Calculated properties

With r2SCAN+rVV10, we obtain for one Ne atom in amorphous HfO2 (at one cell's lowest site, centred 1.71 Å from the nearest atom of the undisturbed glass, closest contact Ne to O 2.43 Å) (remark: not checked against measurements; a learned potential made the glass; bonds of the glass change) a solution energy E_sol (gas-phase reference, negative = bound) of 0.97 eV and a change in zero-point energy on dissolution of 0.04 eV.
With PBEsol ΔSCF on r2SCAN+rVV10 geometries, we obtain for a surface N atom (bonded to 5 Ti, and to Si of the adsorbate; 0.2 Å above the adsorbate-free surface's top heavy atom) beside reacted SiMe3Cl (split into C3H9Si (on N and Ti) and Cl (on Ti)) on bare, unpassivated (100) TiN (surface coverage 0.86 nm⁻²) (remark: its lab check passed, but had no case like this; other products may be lower) a N 1s BE (vs. EF, one-point calibration to experiment) of 397.72 eV and a binding energy offset of the nitrogen 1s photoemission peak from the substrate's own peak of 0.28 eV.
Calculations on Si-doped, O-deficient polar orthorhombic Pca2_1 ZrO2 with Si on 3.12% of cation sites and uncompensated vacancies on 3.12% of O sites (stress-free, one SQS (Zr31SiO62), homogeneous switching, polar layers become spacers and spacers become polar) with DFT-r2SCAN (remark: not checked against measurements) yield an energy barrier to polarisation reversal, ΔEb of 40.2 meV per formula unit, an energy of the polarization-reversed state with respect to the starting state, for a fixed dopant arrangement of 37.1 meV per formula unit and a spontaneous polarisation along c, taken as half the switched charge of 45.9 μC/cm².
With DFT-HSE06, we obtain for InAu2Sc in No. 225 (r²SCAN geometry) a Fermi velocity averaged over the Fermi surface of 9.62 ×10⁵ m/s.
Calculations on a Cl atom (in Cl2Si; bonded to Si; one of 2 alike) of reacted SiHCl3 (split into Cl2Si (on Co and Si), H (on Si) and Cl (on Co and Si)) on Si-terminated bare CoSi2(111) surface (outermost trilayer Si-Co-Si) (surface coverage 0.91 nm⁻²) with RPBE ΔSCF on r2SCAN+rVV10 geometries (remark: its lab check passed, but had no case like this; other products may be lower) yield a Cl 2p3/2 BE (vs. EF, one-point calibration to experiment) of 199.15 eV.
With rev-vdW-DF2 on r2SCAN+rVV10 geometries, we obtain for one Ru atom on free-standing monolayer h-BN with a single B vacancy (remark: the same calculation in r2SCAN+rVV10 missed its lab check) an E_sheet + E_free atom − E_sheet+atom at the most stable site of 9.39 eV, a saddle-point energy for permeation relative to the free atom of -7.38 eV, a ΔE at the most stable site, relative to an adatom on the defect-free sheet of -8.24 eV and a transition-state energy for passing through the sheet, relative to an adatom on the pristine sheet of -6.23 eV.
Calculations on P21/c HfO2 with 3.12% of the cations replaced by Mg, charge-balanced by O vacancies at 1.56% site concentration (in-plane cell vectors of the polar phase's (111) plane scaled by -1% biaxial strain, own orientation of lowest energy, one special quasi-random Hf31MgO63 cell) with HSE06 on r2SCAN+rVV10 geometries (remark: not checked against measurements; the monoclinic phase is strongly distorted) yield a calculated bandgap energy (counting any defect levels) of 5.62 eV.
Calculations on C2H2 on unpassivated, bare W(110) (non-dissociative adsorption, θ = 0.88 nm⁻²) with rev-vdW-DF2 yield a shortest bond from adsorbate C to surface W of 2.15 angstrom.
Calculations on an O atom (bonded to 3 In and 1 Ga; 2.82 Å from the defect) at interstitial H (charge -1; as H on metal; nearest metals Zn at 1.8 Å, In at 1.8 Å, Zn at 3.0 Å, Ga at 3.0 Å and In at 3.0 Å) in amorphous 2:1:2 indium-gallium-zinc oxide with HSE06 on r2SCAN geometries (remark: such values missed their lab check; a learned potential made the glass; usually not the lowest form at this charge; includes a lasting rearrangement of the glass) yield a ¹⁷O quadrupole coupling C_Q (eQV_zz/h) of -2.75 MHz.
Calculations on the bond-breaking step that turns adsorbed CH3NC(CH3)NCH into adsorbed CH3NC(CH3)NC plus hydrogen adatom on Co/Si-terminated CoSi(100) with RPBE//rev-vdW-DF2 (remark: the saddle has no imaginary mode on a rigid slab; a much lower path may exist) yield an Ea from the adsorbed reactant of 1.14 eV.
Calculations on SiCl2F* → SiClF* + Cl* on the Si-terminated NiSi2(111) surface with harmonic transition-state theory on RPBE//rev-vdW-DF2 yield a decadic logarithm of the forward rate coefficient in s⁻¹ at 200 °C of 2.1, a decadic logarithm of the forward rate coefficient in s⁻¹ at 300 °C of 3.9, a decadic logarithm of the forward rate coefficient in s⁻¹ at 400 °C of 5.2 and a log10 of the reverse rate constant in s⁻¹ at 300 °C, per site at unit coverages of 4.5.
With ωB97M-V//ωB97X-D3(BJ), we obtain for the gas-phase dissociative electron attachment e⁻ + SnH(NMe2)2 → Sn(NMe2)2⁻ + H (remark: not checked against measurements) a thermodynamic threshold energy at 0 K of 0.71 eV.
With LDA on r2SCAN+rVV10 geometries, we obtain for H impurity replacing O at the 180° DW on (100) in the polar o-phase (Pca2_1) of Hf0.5Zr0.5O2 (with the tetragonal pattern reversed and the polar layers in register, cations ordered in planes that alternate along c, charge +1, defect at (0.25, 0.75, 0.25) of the non-polar parent's cell, 3-fold O site, one defect per 51 Å² of wall, wall moving with oxygen crossing the cation plane) (remark: not checked against measurements) a ΔE‡ for motion of the undefected domain wall, same area of wall of 0.138 eV.
With HSE06-D3(BJ)//r2SCAN+rVV10 with a CCSD(T) cluster correction, we obtain for the etch step (*O)(*Si)(*SiH)SiH + HCl(g) → (*Si)(*SiH)SiHCl + *OH (HCl breaking the Si-O back bond; O inserted in one of its back bonds) on silicon (100) surface in the 2×1 reconstruction with one hydrogen atom at each end of every dimer (computational cell spanning 1.18 nm² in the surface plane) (remark: r2SCAN+rVV10 missed its lab check on barriers) a reaction barrier measured from the adsorbed initial state of 1.19 eV, an ETS (relative to separated reactants) of 0.89 eV, an energy barrier for the reverse reaction of 0.25 eV and an overall activation barrier ΔE‡ (largest uphill difference between any state and a subsequent one) of 1.19 eV.
Calculations on the reaction N-H* + Mo(PhEt)2 → N-Mo(PhEt)(PhEt·H)* (Mo(PhEt)2 = bis(ethylbenzene)molybdenum) on a-Si3N4 with 4.3 NH2/nm² and 4.3 NH/nm² (A = 1.16 nm², P = 10 Pa) with transition-state theory on r2SCAN+rVV10 (remark: this method missed its lab check on sticking probabilities; a lower path may exist; crowded by its periodic images; its edge-sharing tetrahedra may be unusually reactive; one patch of a glass that a learned potential made; the slab has a lower form; with estimated vibrations) yield a log₁₀ of the Arrhenius prefactor for the surface reaction starting from the adsorbed state, in s⁻¹, at 250 °C of 11.1 and a log10 of the surface reaction rate constant relative to the adsorbed state, k in s⁻¹, T = 250 °C of -7.1.
Calculations on a Ga atom (bonded to 5 O; 3.98 Å from the defect) at interstitial H (charge -1; as a hydroxyl; nearest metals Ga at 2.4 Å, Ga at 2.4 Å, Zn at 2.9 Å, Ga at 2.9 Å and Ga at 3.3 Å) in a-GaZnO (Ga:Zn = 5:1) with DFT-r2SCAN (remark: not checked against measurements; a learned potential made the glass; metals trap two of the electrons, and in HSE06 such forms are almost never as stable as charge +1; without the cell's charged background, about 0.2 eV higher per unit of positive charge; with the core hole its sign may differ) yield an initial-state Ga 1s core-level binding energy shift relative to the Ga average in the defect-free film of -0.27 eV and an initial-state chemical shift of the Ga 1s XPS binding energy from the same atom's defect-free value of -0.03 eV.
Calculations on a free-standing [100] NW (diameter 0.75 nm) of titanium disilicide (TiSi2) in No. 70 (a shortest and c longest, Ti5Si10 per period, 15 atoms in total) with PBEsol on rescaled r2SCAN geometries (remark: partly reconstructed from the ideal cut) yield a DOS at EF of 0.423 states/(eV atom).
Calculations on formation of the Cl⁺ fragment ion from gaseous CrOCl3⁺ by neutral loss of CrOCl2 with ωB97M-V//ωB97X-D3(BJ) (remark: not checked against measurements; unsure, as CCSD(T) disagrees; the double hybrid and the other functionals disagree) yield a dissociation energy at 0 K of 4.64 eV.
Calculations on Ta_W in tungsten trioxide (WO3) in No. 14 with DFT-r2SCAN (remark: this charge state isn't settled) yield a Bader charge on Ta for defect charge state q = +2 of 3.01 e and a Bader charge on Ta for defect charge state q = -1 of 3.05 e.
With harmonic transition-state theory on rev-vdW-DF2, we obtain for the reaction CH3CH(CH3)CH2C(CH3)CH3* → CH3CH(CH3)CHC(CH3)CH3* + H* on Ru(0001) (remark: this method missed its lab check on barriers) a decadic logarithm of the forward rate coefficient in s⁻¹ at 200 °C of 10.6, a decadic logarithm of the forward rate coefficient in s⁻¹ at 300 °C of 11.0, a decadic logarithm of the forward rate coefficient in s⁻¹ at 400 °C of 11.3 and a log10 of the reverse rate constant in s⁻¹ at 300 °C, per site at unit coverages of 5.5.
Calculations on Zn at the Cu Σ11 (113) symmetric tilt GB with [1-10] tilt axis (fcc) (one impurity atom per 0.85 nm²) with DFT-PBEsol (remark: the same calculation in r2SCAN missed its lab check) yield a ΔE_seg for the most stable segregation site, bulk Cu substitutional reference (negative = attractive) of -0.09 eV.
Calculations on P-4m2 Si3Ge with 6.25% of the Ge atoms replaced by P (7.5×10²⁰ cm⁻³) (ordered alloy, periodically repeated neutral dopants, lattice constants fixed at the undoped r2SCAN values, no SOC) with LAK on r2SCAN geometries (remark: the same calculation in HSE06 missed its lab check) yield a calculated energy gap change of the dopant-free host with an equal number of excess electrons in a homogeneous neutralizing background of 0.003 eV.
Calculations on the (103) TB in MnP-type NiSi with DFT-r2SCAN (remark: a lower structure may exist) yield a radius of the largest empty sphere, measured to the nearest atom center of 2.13 angstrom.
With RPBE on rescaled r2SCAN geometries, we obtain for a free-standing 0.92 nm diameter [2-1-10] nanowire of TaN in P-6m2 (18 atoms per repeat, as Ta9N9) (remark: functionals differ widely on its moments; another spin state competes) a DOS at EF of 0.334 states/(eV atom).
With r2SCAN+rVV10, we obtain for one H2O molecule in amorphous-phase Si4O5N2 (diffusion-path bottleneck for a single cell, surrounding ring of 8 Si, 3 N and 5 O, nearest atom of the undisturbed glass 2.07 Å from the centre, closest gas–glass pair H–O at 1.73 Å, evaluated at the transition state) (remark: a learned potential made the glass; for the intact gas, which may also react with the glass; a lower path may be missing) a 7th highest harmonic normal-mode frequency of the gas species with the glass network fixed of 410 cm⁻¹ and a 8th highest harmonic normal-mode frequency of the gas species with the glass network fixed of 280 cm⁻¹.
Calculations on ZrBi2 in Pnnm (r2SCAN structure, axes c < a < b) with PBEsol + Boltzmann transport with a constant relaxation time (remark: the same calculation in r2SCAN missed its lab check on Hall coefficients for a constant mean free path; without dispersion, so weakly bound layers or chains may lie too far apart; the mean Hall coefficient's sign depends on the scattering that is assumed; so anisotropic that a polycrystal's value can lie far from the mean) yield an ordinary RH at 295 K (H ∥ a, low-field limit, negative if electron-like) of -4.62 ×10⁻¹⁰ m³/C, an ordinary RH at 295 K (H ∥ b, low-field limit, negative if electron-like) of -24.6 ×10⁻¹⁰ m³/C, a low-field ordinary Hall coeff. (295 K, B ∥ c, n-type negative) of -34.2 ×10⁻¹⁰ m³/C and an ordinary RH at 295 K (low-field limit, directional average, negative if electron-like) of -21.2 ×10⁻¹⁰ m³/C.
With RPBE//r2SCAN+rVV10, we obtain for the reaction N2H4(g) → N2H3* + H* (dissociative adsorption; N2H3 goes to the Al atom and H to the N atom) at two bonded surface atoms (bare Al and bare N) on clean (10-10) face of AlN (cell cross-section 1.23 nm² parallel to the surface) (remark: not checked against measurements) a pre-reaction adsorption energy, negative when bound of -1.80 eV and a reaction energy ΔE, separated reactants → product of -2.78 eV.
Calculations on gas-phase dissociative attachment (e + YH2(OH) → OH + YH2⁻) with r2SCAN-D4//ωB97X-D3(BJ) (remark: not checked against measurements) yield a thermodynamic threshold energy at 0 K of 4.58 eV.
With HSE06 on r2SCAN+rVV10 geometries, we obtain for a stack of α-In2Se3 (fourfold side down), α-In2Se3 (fourfold side down) and α-In2Se3 (fourfold side up) (bottom to top) in AbBcA CaAbC BaCcB stacking (sites lettered from the bottom, anions in capitals) (remark: not checked against measurements; rough, as the gap is nearly or fully closed) a fraction of the CBM state localized on layer 2 from the bottom of 6 % and a fraction of the CBM state localized on layer 3 from the bottom of 1 %.
Calculations on gaseous RhBr (name: rhodium monobromide) with binary-encounter-Bethe (BEB) theory on Hartree-Fock orbitals with an ωB97M-V threshold (remark: not checked against measurements; its ionization threshold is unsure; Hartree-Fock's electronic state may differ from DFT's) yield a peak electron-impact total ionization cross section (TICS) of 10.3 Å² and an electron energy at which the ionization cross section peaks of 64 eV.
With RPBE, we obtain for coherently strained Fe on Rh(111) (remark: the same calculation in r2SCAN+rVV10 missed its lab check on wetting) a ΔE per atom for adding monolayer 1 from unstrained bulk metal (< 0 for wetting) of 0.14 eV, a γ(1 ML/substrate) − γ(bare substrate), with μ_metal = E_bulk of 0.35 J/m^2, a cohesive energy per atom of the first monolayer on the substrate, including film–substrate bonding, vs. free atoms (positive = bound) of 4.13 eV and an energy change per atom on swapping the first monolayer with the substrate's outermost layer of -0.40 eV.
Calculations on an O vacancy in amorphous In-Ga oxide (In:Ga = 1:2) (180-atom sample no. 4) with DFT-r2SCAN (remark: a learned potential made the glass; not checked against measurements) yield a mean relative energy of all O-site configurations, each locally relaxed only, vs. the lowest-energy structure found, charge +2 of 1.51 eV and a std. dev. of the energy over all O sites, charge +2, locally relaxed structures of 0.74 eV.